Calculated properties

Crystal, Case, Theory, Remark, Average effective coordination number (ECN) of lutetium atoms, Average length of the bonds formed by lutetium [angstrom], Average net Bader charge per Lu atom [e], Smallest lutetium–lutetium spacing [angstrom], Shortest Lu–V_O distance [angstrom], Bond-vector change averaged over bonds far from the dopants [angstrom]
"substrate-free ultrathin film of anatase-type TiO2 (parent space group I41/amd, (101) orientation, 6 cation layers)", "Lu-doped on Ti sites in a 2×1 cell, 2 Lu and 1 O vacancy per 39 Å² cell, bare, dopants in the middle layers", r2SCAN+rVV10, not checked against measurements, 5.75, 2.165, 2.13, 3.81, 2.57, 0.07